PBEsol gives CuAu-type In0.5Ga0.5P a bulk modulus of 75 GPa.